First-principles data

* clean (110) surface of molybdenum, surface Mo atom (bonded to H and 10 Mo; level with the adsorbate-free surface's top heavy atom; one of 2 alike) beside the adsorbed product of the step Et* → CH2=CH2* + H* (earlier: Et is adsorbed alone), at a coverage of 0.89/nm²: r2SCAN ΔSCF on r2SCAN+rVV10 geometries (remark: the product may have lower forms) core-level Mo 3d5/2 binding energy (from the Fermi level, calibrated to one measured line) 227.73 eV, core-level Mo 3d5/2 binding-energy shift (relative to the substrate's own line) -0.17 eV, initial-state part of the Mo 3d5/2 shift (relative to the substrate's own line) -0.07 eV, final-state (screening) part of the Mo 3d5/2 shift (relative to the substrate's own line) -0.10 eV